Computed values

According to RPBE//rev-vdW-DF2, the elementary step cyclo[C(CCH$_{2}$)CHCHCHCH]* ⟶ cyclo[C(CCH$_{2}$)CCHCHCH]* + H* on the Ru/Si-terminated (110) facet of RuSi in the CsCl structure (remark: the barrier may be too low, as DFT didn't follow the whole path) has an activation barrier from the adsorbed reactant of 0.79 eV and an energy of the transition state relative to the gas-phase reactant of 0.17 eV.

At the HISS level, Sn-Zn-O in the amorphous phase, cation composition Sn:Zn = 2:1 (remark: a learned potential made the glass; not checked against measurements; larger cells give narrower gaps) shows a computed gap with tail states of 3.17 eV.

At the r2SCAN meta-GGA level, Zr-site Cr (Cr$_\text{Zr}$) in monoclinic O$_{2}$Zr (total magnetization (μB): 2 for q = 0, 3 for q = -1) (remark: such barriers missed their lab check, and real ones can be far lower) shows a classical capture barrier from the configuration-coordinate curves (electron capture at charge 0) of 0.74 eV and a Marcus capture barrier (electron capture at charge 0) of 0.91 eV.

At the PW6B95-D3(BJ)//ωB97X-D3(BJ) level, the gas-phase ligand exchange Ni(CH2CHCH2)Cp + AlCl3 → Ni(CH2CHCH2)Cl + AlCpCl2 (remark: not checked against measurements) shows a transition-state enthalpy at 298 K (relative to the separated reactants, singlet path, step 1 of 2) of -40.6 kJ/mol.

At the PBEsol ΔSCF on r2SCAN+rVV10 geometries level, a surface O atom (bonded to 3 La; level with the surface's top heavy atom; one of 9 alike) of bare hexagonal La2O3(0001) (remark: its lab check passed, but had no case like this; a little less sure, as it converged slowly) shows a core-level O 1s binding energy (from the vacuum level, calibrated to one measured line) of 533.37 eV.

At the r2SCAN+rVV10 level, one Bi atom on free-standing monolayer 1H-MoSe2 with one Mo vacancy (where it lands, in a periodic sheet of 80 atoms) shows a highest filled level relative to the vacuum (on the atom's side) of -4.86 eV and a lowest empty level relative to the vacuum (on the atom's side) of -4.34 eV.

At the HSE06 on r2SCAN geometries level, a Zn atom (bonded to 3 O; 3.78 Å from the defect) at an O vacancy holding two H (charge +2; as one H on metal and a hydroxyl; the missing O was bonded to 4 Zn; nearest metals Zn at 2.1 Å, Zn at 2.2 Å, Zn at 2.3 Å, Zn at 2.8 Å and Zn at 3.7 Å) in amorphous Ga-Zn oxide (Ga:Zn = 1:5) (remark: such values missed their lab check; a learned potential made the glass) shows a quadrupole coupling C_Q of ⁶⁷Zn of 52.7 MHz.

At the transition-state theory on optB88-vdW//r2SCAN+rVV10 level, p-toluidine adsorbed on bare Mo(110) (1.12 nm² cell) (remark: not checked against measurements) shows a Arrhenius activation energy of molecular desorption (250 °C) of 3.04 eV, a log10 of the rate constant of molecular desorption in s⁻¹ (150 °C) of -16.1, a log10 of the rate constant of molecular desorption in s⁻¹ (250 °C) of -9.2, a log10 of the rate constant of molecular desorption in s⁻¹ (350 °C) of -4.5 and a log10 of the rate constant of molecular desorption in s⁻¹ (450 °C) of -1.2.

At the LAK on r2SCAN geometries level, hafnium-doped R3m InGaZnO$_{4}$ with a dopant concentration of 1.4×10²¹ cm⁻³ (11.1% of the indium sites) (crystalline, separate Ga and Zn layers, periodic dopants (q = 0, site sym. m), undoped r2SCAN cell, w/o SOC) (remark: not checked against measurements; another form is close in energy, and other methods may prefer it) shows a Fermi level above the conduction band edge (undoped host with as many electrons in jellium) of 1.312 eV.

At the rev-vdW-DF2 on r2SCAN+rVV10 geometries level, single-atom W on a free-standing graphene monolayer with a 4-atom vacancy (central C + 3 first neighbours) (remark: the same calculation in r2SCAN+rVV10 missed its lab check) shows a binding energy (at its deepest site, against the free atom, positive if bound) of 6.54 eV and an energy relative to an adatom on the pristine sheet (at its deepest site) of -5.86 eV.

According to binary-encounter-Bethe (BEB) theory on Hartree-Fock orbitals with an ωB97M-V threshold, gaseous TaO2(OH) (name: hydroxodioxotantalum) (remark: not checked against measurements; Hartree-Fock's electronic state may differ from DFT's) has a total electron-impact ionization cross section at 100 eV of 8.65 Å², a total electron-impact ionization cross section at 200 eV of 7.42 Å², a total electron-impact ionization cross section at 500 eV of 4.64 Å² and a total electron-impact ionization cross section at 1000 eV of 2.89 Å².

According to DFT (PBEsol), the (113) twin boundary of NiSi in its MnP-type structure (remark: not checked against measurements) has a work of separation of 3.05 J/m².

According to r2SCAN meta-GGA, LiNbO3 (R3c) (LiNbO3-type structure, in compression along [0001], other stresses relaxed) (remark: on a k-mesh that may miss the band edges) has a computed band gap (at 10% compressive strain) of 3.87 eV, a computed band gap (at 12% compressive strain) of 3.78 eV, a computed band gap (at 14% compressive strain) of 3.69 eV and a computed band gap (at 16% compressive strain) of 3.58 eV.

At the r2SCAN+rVV10 on rescaled rev-vdW-DF2 geometries level, Ta in place of one Ir atom in the top plane of the stepped Ir(211) surface (remark: the same calculation in rev-vdW-DF2 missed its lab check on pure metals) shows a substitution energy (Ta taken from solid Ta, Ir returned to solid Ir) of -1.85 eV and a segregation energy (from the like site 4.6 Å deep, negative if this site is favored) of 0.28 eV.

According to r2SCAN with HSE06 band edges, Si-site Bi (Bi$_\text{Si}$) in alpha-quartz O$_{2}$Si (P3$_{2}$21) (under the most favourable growth conditions for the dopant, Δμ_Bi = -1.9 eV and Δμ_Si = -6.86 eV relative to the elemental phases) (remark: not converged with the cell's size; an unsure finite-size correction; not checked against measurements) has a formation energy with Fermi level at valence band top (charge -3) of 21.91 eV.

According to LC-ωPBE-D3(BJ)/SMD//B3LYP-D4, the aqueous reaction H2O + Si(GeH3)4 → Si(OH)(GeH3)3 + GeH4 (undissociated molecules at 1 mol/L in pure water, no explicit solvent) (remark: checked against only a few measurements) has a Gibbs energy of reaction at 25 °C of -29.8 kJ/mol.